DFT results

1. Y3CSb in Cmcm, wavelength: 633, thickness: 10: r²SCAN, for the best-conducting or the mean polarisation lowest plasmon resonance energy (max-conductivity or avg. polarization) 14.98 eV
2. 211 MAX phase AlTa2C: r²SCAN, for the best-conducting or the mean polarisation lowest plasmon resonance energy (max-conductivity or avg. polarization) 21.37 eV
3. Cu2CaAs2 in I4/mmm: r²SCAN, for the best-conducting or the mean polarisation (remark: above a zero of ε1 at 0.75 eV that is too damped to count) lowest plasmon resonance energy (max-conductivity or avg. polarization) 15.33 eV
4. Ac2AsTe in P63/mmc, wavelength: 633, thickness: 200: PBEsol, for the best-conducting or the mean polarisation lowest plasmon resonance energy (max-conductivity or avg. polarization) 10.87 eV